When the gas-phase ligand exchange PtH(MeCp)(CH3)2 + BH3 → PtH2(MeCp)(CH3) + BH2CH3 is calculated with transition-state theory with Eckart tunneling on ωB97M-V//ωB97X-D3(BJ) (remark: not checked against measurements; a lower saddle may exist), the log10 of the rate constant in cm³ molecule⁻¹ s⁻¹ (100 °C, high-pressure limit) is -23.7, the log10 of the rate constant in cm³ molecule⁻¹ s⁻¹ (200 °C, high-pressure limit) is -21.6, the log10 of the rate constant in cm³ molecule⁻¹ s⁻¹ (300 °C, high-pressure limit) is -20.1 and the log10 of the rate constant in cm³ molecule⁻¹ s⁻¹ (400 °C, high-pressure limit) is -19.1.
When an O atom (neighbours Ga at 1.91 Å (which has 4 O), Ga at 1.98 Å (5 O), In at 2.27 Å (6 O), In at 2.40 Å (3 O); 2.51 Å from the defect) at an O vacancy with one H 2.6 Å away (charge -1; as H on metal; the missing O was bonded to 2 In and 1 Ga; the metals nearest to the vacant site are In at 1.4 Å, In at 1.9 Å, Ga at 2.2 Å, In at 3.4 Å and In at 3.4 Å) in amorphous In-Ga oxide (In:Ga = 2:1) is calculated with LAK on r²SCAN geometries (remark: such values missed their lab check; a learned potential made the glass; metals trap two of the electrons, and in HSE06 such forms are almost never as stable as charge +1), the quadrupole coupling C_Q of ¹⁷O is -4.26 MHz and the field-gradient asymmetry η is 0.58.
We ran r2SCAN on polar o-HfO₂ co-doped on the cation sublattice with Y (6.25%) and Ta (6.25%) ((001) film with εxx = εyy = 0% in the film plane, one Hf₂₈Y₂Ta₂O₆₄ SQS supercell, homogeneous reversal via space group Pbcm, O atoms traversing the cation planes) (remark: not checked against measurements) and found that its switching barrier is 176.1 meV per formula unit, its energy of the reversed state relative to the start, with the dopants left in place is 0.2 meV per formula unit and its spontaneous polarization (half the charge switched along c) is 69.6 μC/cm².
We ran PBEsol (partly with r²SCAN force constants) + T-matrix and Boltzmann transport on Pt on Al's site in α-Al2O3 [R-3c] (charge -3, Pt relaxed off the site, no free-carrier scattering, 1e20 defects/cm³) (remark: the same calculation in r2SCAN missed its lab check on dopants that give free carriers) and found that its mean phonon-defect scattering rate from the mass change alone (2 THz) is 6.1 ns⁻¹, its mean phonon-defect scattering rate from the mass change alone (3 THz) is 130 ns⁻¹, its mean phonon-defect scattering rate from the mass change alone (4 THz) is 470 ns⁻¹, its mean phonon-defect scattering rate from the mass change alone (6 THz) is 73 ns⁻¹, its mean phonon-defect scattering rate from the mass change alone (8 THz) is 66 ns⁻¹ and its mean phonon-defect scattering rate from the mass change alone (12 THz) is 39 ns⁻¹.
We ran rev-vdW-DF2 on the band of the antisymmetric deformation of CH3 bonded to Ge (2 modes per cell) at the reacting site before the step CH3* + H* → CH4(g) (at two bonded surface atoms (Ge-CH3 and Ge-H)) on otherwise H-covered Si(110) (1.3 nm² cell) and found that its harmonic wavenumber (intensity-weighted mean) is 1398 cm-1.
We ran harmonic transition-state theory on rev-vdW-DF2 on the reaction Ni(tmeda)Cl* → Ni(tmeda)* + Cl* on Si-terminated NiSi2(111) (tmeda: tetramethylethylenediamine) (remark: this method missed its lab check on barriers) and found that its log10 of the forward rate constant in s⁻¹ (200 °C) is 10.2, its log10 of the forward rate constant in s⁻¹ (300 °C) is 10.7, its log10 of the forward rate constant in s⁻¹ (400 °C) is 11.0 and its log10 of the backward rate constant in s⁻¹ (300 °C, per site at unit coverages) is 6.2.
When an In atom (bonded to 5 O at 2.03 to 2.17 Å) in amorphous In2O3 (defect-free, quenched sample 5) is calculated with r²SCAN with semicore states (remark: such values missed their lab check, which had only other elements; a learned potential made the glass), the quadrupole coupling C_Q of ¹¹⁵In is 175 MHz.
We ran harmonic transition-state theory on rev-vdW-DF2 on the reaction SiH2Br2* → SiHBr2* + H* on Si-terminated C49-TiSi2(021) (axes a < c < b) (remark: this method missed its lab check on barriers; the path may rise further; only an estimate, as no saddle converged) and found that its log10 of the forward rate constant in s⁻¹ (200 °C) is 8.4, its log10 of the forward rate constant in s⁻¹ (300 °C) is 9.0, its log10 of the forward rate constant in s⁻¹ (400 °C) is 9.4, its log10 of the backward rate constant in s⁻¹ (300 °C, per site at unit coverages) is 0.3 and its log10 of the reaction probability per collision from the gas (300 °C) is -4.1.
We ran PBE0-D3(BJ)/SMD//B3LYP-D4 on neutral Mo–O bond hydrolysis in MoO₂(OH)–OMoO₂OH (MoO₃ cluster model) in water (1 further explicit water, in pure water, hydrolysis) (remark: this method missed its lab check; the metal has fewer neighbors than in many solids, so may react far more easily than its film; the metal may hold too few waters; ωB97M-V's barriers on metals are below measured ones; forms with a further bridge, which can be much lower, were left out) and found that its Gibbs energy barrier at 25 °C (largest rise from the reactants or any minimum reached first) is 29.8 kJ/mol and its log10 of the Eyring rate per bond in s⁻¹ (25 °C, in pure water) is 7.6.
When KTaO₃ crystallized in a perovskite lattice ((110) film at 0% biaxial strain, space group Pm-3m, pseudocubic axes a ≤ b) is calculated with LDA (remark: the same calculation in PBEsol on the r2SCAN+rVV10 structure missed its lab check), the optical permittivity along a is 5.48, the optical permittivity along b is 5.48 and the optical permittivity along c is 5.48.
We ran RPBE//rev-vdW-DF2 on SiH₂Cl* → SiHCl* + H* on the Sc/Si-terminated ScSi(010) surface (lattice constants c < a < b) (remark: the barrier may be far too high, as the top wasn't joined to the reactant; no saddle, as the path falls straight to the products) and found that its energy of the proposed path's top above the adsorbed reactant is 0.64 eV.
When *CH₃CH₂OH → *CH₂CH₂OH + *H on PF₃*-precovered Rh(111), 3.0 PF₃* nm⁻² (surface cell area 1.01 nm²) is calculated with optB88-vdW//rev-vdW-DF2 (remark: not checked against measurements), the reaction energy (each species adsorbed separately) is 0.08 eV.
When the reaction HCOOH* → CHOH* + O* on Ir(111) precovered with 2.5 Me-amd per nm² (1.61 nm² cell, Me-amd: N,N'-dimethylacetamidinate) is calculated with rev-vdW-DF2, the O-C distance in the transition state (breaking bond) is 2.06 Å, the magnitude of the transition state's imaginary frequency (rigid slab) is 344 cm-1, the net Bader charge on the adsorbate in the transition state is -0.70 e and the zero-point correction to the forward barrier is -0.03 eV.
We ran RPBE on r²SCAN geometries on substitutional germanium on an titanium site in a-Ti₃₅Al₁₅N₅₀ (arithmetic mean over sites) (remark: not checked against measurements; a learned potential made the glass) and found that its substitution energy (against bulk Ge and bulk Ti) is 3.64 eV.
We ran HSE06 on r²SCAN+rVV10 geometries on wurtzite AlN co-doped with In (16.7% of cation sites) and La (16.7% of cation sites) (0 GPa, one Al₃₂In₈La₈N₄₈ quasirandom supercell, lowest of the unconstrained ferroelectric switching paths found, 48 formula units) (remark: not checked against measurements) and found that its switching barrier is 37.0 meV per formula unit.
We ran r²SCAN+rVV10 on a short-circuited Pt(111)/wurtzite Al₀.₈₆B₀.₁₄N(0001)/Pt(111) capacitor (8 cation planes thick, ordered alloy with zigzag chains of the minority cation, fcc Pt strained to the film, abrupt single-domain model, at the interface the polarization points toward) (remark: not checked against measurements; an electrode reconstructed) and found that its distance from the film's outermost cations to the electrode's first plane is 2.43 Å, its buckling of the electrode's first plane is 0.24 Å, its Bader charge of the nearer half of the electrode is -6.79 e/nm², its mean Bader charge of the film's outermost N is -2.34 e and its greatest height of the film's N beyond its outermost cations is -0.48 Å.